Calculated properties

According to r2SCAN, the recoil ejection of HfCl3 from the surface of initially bare amorphous HfO2, with O replaced by 2 Cl at 7.5 per nm² (T = 0 K, supercell area 1.19 nm², outward normal recoil of the whole HfCl3 species, with its Hf atom 1.39 Å deeper than the topmost atom and 3 Hf–Cl bonds to the surface) (remark: a learned potential made the glass) has a mean length of its Hf–Cl bonds with the surface prior to the kick of 2.63 Å, a mean hafnium-chlorine bond length within the group before the kick of 2.33 Å, a total Bader charge of the group before recoil of 0.59 e, a pre-kick Bader charge of the kicked Hf of 2.36 e and an average QTAIM charge of the Cl atoms directly bonded to it before the impulse of -0.66 e.